Simulation summary

tetragonal Pt₁₀Cd₂AsP (#139); DFT-PBEsol (remark: doubtful: it includes the strain energy of another functional's geometry); ΔHf -0.22 eV atom⁻¹
monoclinic Bi₂Sb₄Se₆Te₃ (#12), nanosheet, layer count 1; PET-OMat-S+D3(BJ) (machine-learned potential); ΔHf -0.17 eV atom⁻¹
tetragonal PdAu₂ (#139); SevenNet-0 (machine-learned potential); ΔHf -0.07 eV atom⁻¹
Sr2HfTiO6 (I4/m); SCAN (remark: doubtful: it includes the strain energy of another functional's geometry); ΔHf -3.64 eV atom⁻¹